{"formula": "WMo", "sg": "Cmmm", "case": "(010) surface, 8.9 Å film", "xc": "optB86b-vdW", "computed band gap [eV]": 0.00}
{"formula": "HfSiO4", "sg": "P21/c, monoclinic", "xc": "HSE06@PBE", "computed band gap [eV]": 5.00, "experimental value": "HfSiO4 (amorphous): band gap = 6.0 eV"}